DFT results

C6H5NH2 adsorbed on bare Ru(10-10), molecular adsorption, coverage 1.09 nm⁻² | r2SCAN+rVV10 | minimum C-Ru distance between adsorbate C and surface Ru: 2.14 Å | minimum N-Ru distance between adsorbate N and surface Ru: 2.15 Å | largest C-C bond length change upon adsorption: 0.084 Å | largest change in C-N bond length on adsorption: 0.044 Å | largest change in C-H bond length on adsorption: 0.031 Å